- 4H-SiC (P63mc), O migration by the vacancy mechanism, path: the lowest for long-range travel within one plane, on C's site, paired with a vacancy of C, charge +2: r2SCAN meta-GGA (remark: a rival form or path lies close; not checked against measurements) migration volume (positive if pressure raises the barrier) 2.2 Å^3, slope of migration energy vs. tensile biaxial strain in the (001) plane 238 meV/%, smallest signed change in migration barrier per unit tensile strain over all orientations, uniaxial stress along [100] 1 meV/%, largest (most positive) strain coefficient of the migration energy among orientations, under uniaxial tension along [100] 234 meV/%